- W(110) with adsorbed CH2ICH: rev-vdW-DF2 (remark: some starts fell apart, so it may be short-lived) shortest bond from adsorbate C to surface W 2.24 Å, shortest bond from adsorbate H to surface W 1.91 Å, shortest bond from adsorbate I to surface W 2.79 Å, longest C-H bond length within the adsorbate 1.20 Å, C-C bond length within the adsorbate 1.51 Å, C-I bond length within the adsorbate 2.24 Å